First-principles data

TlNpSbO6 (Imma)
functional: r²SCAN shifted to the HSE06 gap
refractive index at long wavelengths: 2.06
electronic permittivity: 4.25
refractive index at 589 nm: 2.14
birefringence at long wavelengths: 0.032
birefringence at 589 nm: 0.048
Abbe number: 19

NaCeSiS4 (P21/m)
functional: r²SCAN shifted to the HSE06 gap
refractive index at long wavelengths: 2.03
electronic permittivity: 4.11
refractive index at 589 nm: 2.07
birefringence at long wavelengths: 0.059
birefringence at 589 nm: 0.066
Abbe number: 33

C29H29NO8S2 (P1, triclinic)
functional: r²SCAN+rVV10 shifted to the HSE06 gap
refractive index at long wavelengths: 1.70
electronic permittivity: 2.88
refractive index at 589 nm: 1.73
birefringence at long wavelengths: 0.145
birefringence at 589 nm: 0.165
Abbe number: 29

Rb3SrCd2Cl9 (P-3m1)
functional: r²SCAN+rVV10 shifted to the HSE06 gap
refractive index at long wavelengths: 1.68
electronic permittivity: 2.82
refractive index at 589 nm: 1.71
birefringence at long wavelengths: 0.002
birefringence at 589 nm: 0.001
Abbe number: 39

Zn2B2O5 (P-1, triclinic)
functional: r²SCAN shifted to the HSE06 gap
refractive index at long wavelengths: 1.74
electronic permittivity: 3.03
refractive index at 589 nm: 1.76
birefringence at long wavelengths: 0.077
birefringence at 589 nm: 0.080
Abbe number: 65

CH5PO3N2 (P-1, triclinic)
functional: r²SCAN+rVV10 shifted to the HSE06 gap
refractive index at long wavelengths: 1.65
electronic permittivity: 2.71
refractive index at 589 nm: 1.67
birefringence at long wavelengths: 0.238
birefringence at 589 nm: 0.254
Abbe number: 49

CuMnFeO4 (P4122, tetragonal)
functional: r²SCAN+U shifted to the HSE06 gap
refractive index at long wavelengths: 3.68
electronic permittivity: 13.5
refractive index at 589 nm: 2.15
birefringence at long wavelengths: 0.305
birefringence at 589 nm: 0.163
onset of direct absorption at 1 per μm: 0.76 eV

Rb6U2Mo4O21 (P-1, triclinic)
functional: r²SCAN shifted to the HSE06 gap
refractive index at long wavelengths: 1.84
electronic permittivity: 3.39
refractive index at 589 nm: 1.88
birefringence at long wavelengths: 0.033
birefringence at 589 nm: 0.028
Abbe number: 29